Calculated properties

1. In-Ga-Zn oxide (amorphous, 1:4:1 metal atomic ratio), Zn atom (bonded to 4 O; 3.71 Å from the defect) at an O vacancy holding one H (charge +1; as H on metal; the missing O was bonded to 2 Ga and 1 Zn; nearest metals Ga at 1.9 Å, Ga at 1.9 Å, Zn at 2.3 Å, Zn at 3.6 Å and Zn at 3.7 Å): HSE06 on r2SCAN geometries (remark: such values missed their lab check; a learned potential made the glass; the sign means little, as η is near 1) electric quadrupole interaction constant C_Q(⁶⁷Zn) -17.9 MHz
2. Ga-Zn-O in the amorphous phase (Ga:Zn at. ratio 1:5), Zn atom (bonded to 4 O; 3.50 Å from the defect) at interstitial H (charge +1; as a hydroxyl; nearest metals Ga at 2.5 Å, Zn at 2.6 Å, Zn at 2.9 Å, Zn at 2.9 Å and Zn at 3.0 Å): HSE06 on r2SCAN geometries (remark: such values missed their lab check; a learned potential made the glass) electric quadrupole interaction constant C_Q(⁶⁷Zn) -13.7 MHz
3. In-Ga-Zn oxide (amorphous, 4:1:1 metal atomic ratio), Zn atom (bonded to 4 O; 3.92 Å from the defect) at an O vacancy holding one H (charge +1; as H on metal; the missing O was bonded to 3 In; nearest metals In at 2.1 Å, In at 2.3 Å, In at 2.5 Å, In at 3.1 Å and In at 3.2 Å): LAK on r2SCAN geometries (remark: such values missed their lab check; a learned potential made the glass) electric quadrupole interaction constant C_Q(⁶⁷Zn) 21.7 MHz
4. In-Ga-Zn oxide (amorphous, 1:3:6 metal atomic ratio), Zn atom (bonded to 4 O at 1.93 to 2.01 Å), defect-free, melt-quenched sample 5: r2SCAN with semicore states (remark: such values missed their lab check; a learned potential made the glass) electric quadrupole interaction constant C_Q(⁶⁷Zn) 13.8 MHz
5. amorphous In-Zn oxide (In:Zn = 1:2), Zn atom (bonded to 4 O; 3.30 Å from the defect) at an O vacancy holding two H (charge +2; as one H on metal and a hydroxyl; the missing O was bonded to 1 In and 3 Zn; nearest metals Zn at 1.9 Å, Zn at 2.0 Å, In at 2.2 Å, Zn at 2.2 Å and Zn at 2.8 Å): HSE06 on r2SCAN geometries (remark: such values missed their lab check; a learned potential made the glass) electric quadrupole interaction constant C_Q(⁶⁷Zn) 20.9 MHz
6. amorphous In-Zn oxide (In:Zn = 1:5), Zn atom (with a share of the trapped electrons; neighbours O at 1.99, 2.02 and 2.05 Å; nearest metal In at 2.74 Å; 3.77 Å from the defect) at interstitial H (charge -1; as a hydroxyl; nearest metals Zn at 2.4 Å, Zn at 2.5 Å, Zn at 2.7 Å, Zn at 2.8 Å and In at 2.8 Å): r²SCAN (remark: such values missed their lab check; a learned potential made the glass; it may ionize in a larger cell; metals trap two of the electrons, and in HSE06 such forms are almost never as stable as charge +1; includes a lasting rearrangement of the glass) electric quadrupole interaction constant C_Q(⁶⁷Zn) 13.4 MHz, EFG asymmetry parameter η 0.19
7. In-Ga-Zn oxide (amorphous, 5:1:6 metal atomic ratio), Zn atom (bonded to 4 O at 1.91 to 1.98 Å), defect-free, melt-quenched sample 6: LAK on r2SCAN geometries (remark: such values missed their lab check; a learned potential made the glass) electric quadrupole interaction constant C_Q(⁶⁷Zn) -8.1 MHz
8. Ga-Zn-O in the amorphous phase (Ga:Zn at. ratio 1:2), Zn atom (bonded to 4 O; 3.51 Å from the defect) at an O vacancy with one H 3.8 Å away (charge -1; as H on metal; the missing O was bonded to 2 Ga and 1 Zn; the metals nearest to the vacant site are Zn at 1.7 Å, Ga at 1.8 Å, Zn at 2.1 Å, Zn at 2.4 Å and Zn at 2.8 Å): LAK on r2SCAN geometries (remark: such values missed their lab check; a learned potential made the glass; metals trap two of the electrons, and in HSE06 such forms are almost never as stable as charge +1) electric quadrupole interaction constant C_Q(⁶⁷Zn) -23.4 MHz
9. In-Ga-Zn oxide (amorphous, 1:1:2 metal atomic ratio), Zn atom (bonded to 4 O; 3.31 Å from the defect) at an O vacancy with one H 4.8 Å away (charge -1; as H on metal; the missing O was bonded to 1 In and 2 Zn; the metals nearest to the vacant site are In at 1.4 Å, Zn at 2.0 Å, Zn at 2.5 Å, Zn at 3.1 Å and Zn at 3.3 Å): LAK on r2SCAN geometries (remark: such values missed their lab check; a learned potential made the glass; metals trap two of the electrons, and in HSE06 such forms are almost never as stable as charge +1) electric quadrupole interaction constant C_Q(⁶⁷Zn) 33.3 MHz
10. In-Ga-Zn oxide (amorphous, 1:3:2 metal atomic ratio), Zn atom (bonded to 4 O; 3.50 Å from the defect) (the lower in coupling of 2 such) at an O vacancy with one H 3.8 Å away (charge -1; as H on metal; the missing O was bonded to 3 Ga; the metals nearest to the vacant site are Ga at 1.4 Å, In at 2.1 Å, Zn at 2.4 Å, Ga at 3.3 Å and Ga at 3.4 Å): HSE06 on r2SCAN geometries (remark: such values missed their lab check; a learned potential made the glass; metals trap two of the electrons, and in HSE06 such forms are almost never as stable as charge +1) electric quadrupole interaction constant C_Q(⁶⁷Zn) 14.7 MHz
11. Ga-Zn-O in the amorphous phase (Ga:Zn at. ratio 5:1), Zn atom (bonded to 5 O; 3.68 Å from the defect) at interstitial H (charge +1; as a hydroxyl; nearest metals Ga at 2.4 Å, Ga at 2.5 Å, Ga at 2.5 Å, Zn at 3.0 Å and Ga at 3.1 Å): HSE06 on r2SCAN geometries (remark: such values missed their lab check; a learned potential made the glass) electric quadrupole interaction constant C_Q(⁶⁷Zn) 16.1 MHz
12. In-Ga-Zn oxide (amorphous, 1:1:4 metal atomic ratio), Zn atom (bonded to 4 O; 1.83 Å from the defect) at an O vacancy (charge +2; the missing O was bonded to 1 In and 3 Zn; nearest metals Zn at 1.8 Å, Zn at 2.0 Å, Zn at 2.2 Å, In at 2.4 Å and Ga at 3.5 Å): LAK on r2SCAN geometries (remark: such values missed their lab check; a learned potential made the glass) electric quadrupole interaction constant C_Q(⁶⁷Zn) 18.2 MHz
13. Ga-Zn-O in the amorphous phase (Ga:Zn at. ratio 1:1), Zn atom (bonded to 4 O; 2.49 Å from the defect) (the lower in coupling of 2 such) at interstitial H (charge +1; as a hydroxyl; nearest metals Zn at 2.4 Å, Zn at 2.5 Å, Zn at 2.5 Å, Ga at 3.0 Å and Zn at 3.0 Å): r²SCAN (remark: such values missed their lab check; a learned potential made the glass) electric quadrupole interaction constant C_Q(⁶⁷Zn) -18.3 MHz, EFG asymmetry parameter η 0.30
14. In-Ga-Zn oxide (amorphous, 3:1:1 metal atomic ratio), Zn atom (bonded to 4 O; to 5 O without the defect; 3.49 Å from the defect) at interstitial H (charge +1; as a hydroxyl; nearest metals In at 2.4 Å, Zn at 2.5 Å, Zn at 2.6 Å, In at 2.6 Å and In at 2.6 Å): HSE06 on r2SCAN geometries (remark: such values missed their lab check; a learned potential made the glass) electric quadrupole interaction constant C_Q(⁶⁷Zn) 18.5 MHz
15. In-Zn-O in the amorphous phase (In:Zn at. ratio 2:1), Zn atom (neighbours O at 1.97, 1.99, 2.05, 2.09 and 2.43 Å; nearest metal In at 2.91 Å; 3.1 Å from the defect) at an O vacancy (charge +2; the missing O was bonded to 2 In and 1 Zn; nearest metals Zn at 1.5 Å, In at 2.1 Å, Zn at 2.7 Å, In at 2.9 Å and Zn at 3.1 Å): r²SCAN (remark: such values missed their lab check; a learned potential made the glass; the sign means little, as η is near 1) electric quadrupole interaction constant C_Q(⁶⁷Zn) -15.2 MHz, EFG asymmetry parameter η 0.92
16. In-Ga-Zn oxide (amorphous, 2:1:3 metal atomic ratio), Zn atom (bonded to 4 O; 2.73 Å from the defect) at interstitial H (charge -1; as H on metal; nearest metals Zn at 1.7 Å, In at 1.8 Å, Zn at 2.7 Å, Zn at 2.8 Å and Zn at 3.0 Å): r²SCAN (remark: such values missed their lab check; a learned potential made the glass; usually not the lowest form at this charge; includes a lasting rearrangement of the glass) electric quadrupole interaction constant C_Q(⁶⁷Zn) 27.9 MHz, EFG asymmetry parameter η 0.32
17. amorphous In-Zn oxide (In:Zn = 1:3), Zn atom (bonded to 3 O; to 4 O without the defect; 2.89 Å from the defect) at an O vacancy with one H 3.9 Å away (charge -1; as H on metal; the missing O was bonded to 1 In and 3 Zn; the metals nearest to the vacant site are Zn at 1.5 Å, Zn at 1.7 Å, Zn at 1.8 Å, Zn at 2.6 Å and Zn at 2.9 Å): LAK on r2SCAN geometries (remark: such values missed their lab check; a learned potential made the glass; metals trap two of the electrons, and in HSE06 such forms are almost never as stable as charge +1) electric quadrupole interaction constant C_Q(⁶⁷Zn) 46.7 MHz
18. In-Ga-Zn oxide (amorphous, 5:1:3 metal atomic ratio), Zn atom (bonded to 4 O; 3.15 Å from the defect) at an O vacancy holding one H (charge -1; as H on metal; the missing O was bonded to 4 In; nearest metals In at 1.7 Å, In at 1.8 Å, In at 2.2 Å, In at 2.4 Å and Zn at 3.2 Å): r²SCAN (remark: such values missed their lab check; a learned potential made the glass; it may ionize in a larger cell; metals trap two of the electrons, and in HSE06 such forms are almost never as stable as charge +1) electric quadrupole interaction constant C_Q(⁶⁷Zn) 15.7 MHz, EFG asymmetry parameter η 0.47
19. In-Ga-Zn oxide (amorphous, 2:1:2 metal atomic ratio), Zn atom (bonded to 4 O and 1 H; to 4 O without the defect; 1.90 Å from the defect) at interstitial H (charge -1; as H on metal; nearest metals In at 1.8 Å, Zn at 1.9 Å, Ga at 2.7 Å, Zn at 2.8 Å and In at 3.6 Å): HSE06 on r2SCAN geometries (remark: such values missed their lab check; a learned potential made the glass; usually not the lowest form at this charge; includes a lasting rearrangement of the glass) electric quadrupole interaction constant C_Q(⁶⁷Zn) 29.0 MHz